Simulation summary

crystal & system & theory & remark & adsorption energy E$_{ads}$ prior to reaction, with negative values for exothermic adsorption [eV] & E$_{rxn}$, isolated reactants to isolated products [eV] & energy of the adsorbed products relative to the separated reactants, before desorption [eV] & product desorption energy [eV] \\
\hline
F-covered α-cristobalite SiO$_{2}$(101), 4.9 F per nm² & ligand transfer F* + HfCl4 → Cl* + HfFCl3, which hands Cl to a top Si atom (originally bonded to 3 O and 1 F), 1.63 nm² slab cell & ωB97M-V//r2SCAN+rVV10 & not checked against measurements & -0.47 & 0.31 & -0.20 & 0.51 \\